Calculated properties

| Compound | Space group | System | Method | Remark | Result |
|---|---|---|---|---|---|
| Fe2CoAlC | P4/mmm, tetragonal | under 6 GPa pressure | OFR2 | - | density of states within about 0.2 eV of the Fermi level 0.761 states/eV per atom; spin polarisation near the Fermi level -38.50 %; largest spin moment on one atom 0.974 μB |
| Zr2TaS5Te | Cm, monoclinic | biaxially strained by -1% in the (001) plane | HSE06+D3(BJ) | doubtful | density of states within about 0.2 eV of the Fermi level 0.321 states/eV per atom |
| FeCl2F6 | R-3, rhombohedral | under 3 GPa pressure | DFT (PBEsol) | - | density of states within about 0.2 eV of the Fermi level 0.538 states/eV per atom; spin polarisation near the Fermi level 93.34 %; largest spin moment on one atom 2.169 μB |
| Co2Ni2PtAl5 | P2/m, monoclinic | - | SG4 | - | density of states within about 0.2 eV of the Fermi level 0.561 states/eV per atom |
| LaPd2SbAs | P4/nmm, tetragonal | - | r²SCAN+SOC | - | density of states within about 0.2 eV of the Fermi level 0.321 states/eV per atom |
| TaSSe | R3m, rhombohedral | same cell size and shape as ReSSe | optB88-vdW | - | density of states within about 0.2 eV of the Fermi level 0.842 states/eV per atom; mean Fermi velocity 2.472 10⁵ m/s |
| V6C3O | R3, rhombohedral | - | SCAN | - | density of states within about 0.2 eV of the Fermi level 0.482 states/eV per atom |
| Mg2Ni2Si3 | C2/m, monoclinic | -1% uniaxial deformation along [100] | DFT (PBEsol) | - | density of states within about 0.2 eV of the Fermi level 0.296 states/eV per atom; energy relative to the unstrained cell 0.836 meV/atom; uniaxial stress, positive in tension -1.864 GPa |
| ordered Hf2.5Ti0.5Rh2 | P4/mmm, tetragonal | - | DFT (PBEsol) | - | density of states within about 0.2 eV of the Fermi level 0.804 states/eV per atom |
| Rh4CuAl5 | P4/mmm, tetragonal | - | BLYP | - | density of states within about 0.2 eV of the Fermi level 0.279 states/eV per atom |
| TbPdC2 | Amm2 | - | PBEsol+SOC | - | density of states within about 0.2 eV of the Fermi level 2.065 states/eV per atom; largest spin moment on one atom 5.588 μB; largest orbital moment on one atom, in size 1.843 μB |
| CsRbNbCl4Br2 | I-4m2, tetragonal | -3% uniaxial deformation along [001] | DFT-LDA | - | density of states within about 0.2 eV of the Fermi level 1.151 states/eV per atom |
| HgSnSTe | P2/m, monoclinic | same cell size and shape as PbSnSTe | DFT (PBEsol) | - | density of states within about 0.2 eV of the Fermi level 0.357 states/eV per atom |
| ordered CoGa0.75Al0.25 | R-3m, rhombohedral | under 4.5 GPa pressure | DFT (r2SCAN) | - | density of states within about 0.2 eV of the Fermi level 0.546 states/eV per atom |
| MoNi7 | P-6m2, hexagonal | biaxially strained by +0.5% in the (0001) plane | MVS | - | density of states within about 0.2 eV of the Fermi level 1.082 states/eV per atom |
| MgPd3 | Pmmn | - | LAK | - | density of states within about 0.2 eV of the Fermi level 0.595 states/eV per atom |